{"compound": "tetragonal silver cadmium iodide (101)", "space_group": "I-42m", "system": "17.0 Å thick film", "method": "r2SCAN", "electron affinity χ [eV]": 3.8}
{"compound": "Hf2S3Se", "space_group": "Pm", "system": "2D slab, 2L", "method": "LDA", "ionization potential [eV]": 6.2}